{"formula": "hydroxylated (101) face of α-cristobalite SiO2 with 4.9 OH nm⁻² present as single silanols", "case": "band of the symmetric C-H stretch of CH3 bonded to N (2 modes per cell) at the reacting site after the step O-H* + SiMe2(NMe2)2 → O-SiMe2(NMe2)* + HNMe2, 1.6 nm² surface cell", "xc": "GGA-PBEsol", "remark": "not checked against measurements; the product may have lower forms; rough, from few k-points", "infrared intensity (per cell, summed over both in-plane directions) [km/mol]": 30}
{"formula": "β-phase Si3N4 (0001) surface with areal densities of 6.0 NH2/nm² and 6.0 NH/nm²", "case": "band of the bend of NH bonded to two Si (2 modes per cell) at the reacting site before the step N-H* + Si(nPr)Cl3 → N-Si(nPr)Cl2* + HCl, 1.5 nm² surface cell", "xc": "rev-vdW-DF2", "remark": "not checked against measurements", "infrared intensity (per cell, field normal to the surface) [km/mol]": 18}
{"formula": "Ge(100)-(2×1) with 0.5 ML OH and 0.5 ML H (one of each on every dimer, OH all on one side of the row)", "case": "band of the wag of CH2 bonded to C and N (mixed with the umbrella of CH3 bonded to C; 3 modes per cell) at the reacting site after the step O-H* + Hf(NEtMe)4 → O-Hf(NEtMe)3* + HNEtMe, 1.3 nm² surface cell", "xc": "r²SCAN+rVV10", "remark": "not checked against measurements; this method's intensities are noisy on Si and Ge, and weak ones by twofold or more; the product may have lower forms", "infrared intensity (per cell, field normal to the surface) [km/mol]": 4.5}
{"formula": "hydrogen-terminated Si(001) 2×1 surface", "case": "band of the bend of SiH bonded to three Si (the higher in wavenumber of 2 such; one mode per cell) at the reacting site after the step BH3(g) + H* → BH2* + H2(g) (at a surface Ge atom next to Si), 2.4 nm² surface cell", "xc": "rev-vdW-DF2", "remark": "not checked against measurements; the product may have lower forms", "infrared intensity (per cell, field normal to the surface) [km/mol]": 0.2}